Crystal	Space group	System	Functional	Remark	Result
MgO	-	Ti–F complex (Ti_Mg–F_O), charge +1, spin 1, about C4v symmetry, nucleus: Ti with 5 O at 2.13 to 2.16 Å and 1 F at 2.24 Å, part of the defect and with the most spin	DD-PBE0 on HSE06 geometries	not checked against measurements	quadrupole coupling eQVzz/h of ⁴⁷Ti -14.6 MHz
monoclinic ZrO2	P21/c	Ga on Zr's site next to Ti on Zr's site, charge 0, spin 1/2, about C1 symmetry, nucleus: Ti with 7 O at 1.85 to 2.48 Å, part of the defect, 1.96 Å from the atom with the most spin	HSE06	not checked against measurements; a lower, rearranged state exists	quadrupole coupling eQVzz/h of ⁴⁷Ti 24.3 MHz; field-gradient asymmetry η 0.59
rutile TiO2	P42/mnm, No. 136	Mg–Al complex (Mg_Ti–Al_Ti), charge 0, spin 1/2, about C1 symmetry, nucleus: Ti with 6 O at 1.80 to 2.11 Å, 3.93 Å from the atom with the most spin	DD-PBE0 on HSE06 geometries	a lower, rearranged state exists; the sign means little, as η is near 1	quadrupole coupling eQVzz/h of ⁴⁷Ti -19.2 MHz
tetragonal SrTiO3	I4/mcm	Pd on Ti's site, charge -1, spin 1/2, about C1 symmetry, nucleus: Ti with 6 O at 1.80 to 2.06 Å, 3.91 Å from the atom with the most spin	DD-PBE0 on HSE06 geometries	not checked against measurements; some of the distortion may be the host's own	quadrupole coupling eQVzz/h of ⁴⁷Ti -26.2 MHz